When ordered Ba4RhAs0.5P0.5 (space group No. 2) is calculated with DFT-r2SCAN (remark: doubtful: it includes the strain energy of another functional's geometry), the ΔH_mix relative to Ba4RhP (C2/m) and Ba4RhAs (C2/m) is 1.069 meV atom⁻¹.